ordered Cs1.5Rb0.5AgP0.5As0.5 in Pm was studied in Hartree-Fock (remark: doubtful: it includes the strain energy of another functional's geometry), where its mixing energy relative to Cs4Ag2PAs and Rb4Ag2PAs in the Amm2 structure equals 2.823 meV per atom.